Simulation summary

According to HSE06//r2SCAN+rVV10, structurally rearranged NH2- and NH-functionalized amorphous Si3N4 that has adsorbed 3.4 HF molecules per square nanometer (A = 1.16 nm² per surface cell) (remark: a rebuilt layer, which a real surface needn't reach; one patch of a glass that a learned potential made) has a HOMO level of the slab's upper half relative to vacuum of -6.23 eV and a LUMO level of the upper half of the slab relative to vacuum of -0.82 eV.
At the HSE06//r2SCAN+rVV10 level, rearranged bare monoclinic HfO2(001) after adsorption of 8.5 HF/nm² (A = 1.05 nm² per surface cell) (remark: a rebuilt layer, which a real surface needn't reach) shows a HOMO level of the slab's upper half relative to vacuum of -8.62 eV and a LUMO level of the upper half of the slab relative to vacuum of -2.42 eV.